Calculated properties

Rb2LiCoCl6 [P-3m1, No. 164], (11-20) facet, 6.8 Å film by HSE06 hybrid DFT => γ_surf 0.16 J/m^2
Ag13In2 [P-1, No. 2], (110) facet, 7.8 Å film by HSE06 hybrid DFT (remark: doubtful: it includes the strain energy of another functional's geometry) => γ_surf 0.93 J/m^2
rubidium metaphosphate [P21/c, No. 14], (001) facet, 12.0 Å film by MACE-MPA-0 (machine-learned potential) => γ_surf 0.25 J/m^2
MgHg2S3 [Cmc21, No. 36], (100) facet, 6.1 Å film by HSE06 hybrid DFT => γ_surf 0.21 J/m^2
Mn3Co [I4/mmm, No. 139], (100) facet, 5.2 Å film by MEAM (force field) => γ_surf 1.72 J/m^2
Sc5GeS5 [C2/m, No. 12], (010) facet, 7.8 Å film by DFT-LDA (remark: doubtful: it includes the strain energy of another functional's geometry) => γ_surf 0.81 J/m^2
Ca2MgO3 [Immm, No. 71], (100) facet, 9.7 Å film by HSE06 hybrid DFT => γ_surf 1.67 J/m^2
Ga3Al2P4Sb [Cm, No. 8], (010) facet, 7.9 Å film by r2SCAN+SOC (remark: doubtful: it includes the strain energy of another functional's geometry) => γ_surf 0.81 J/m^2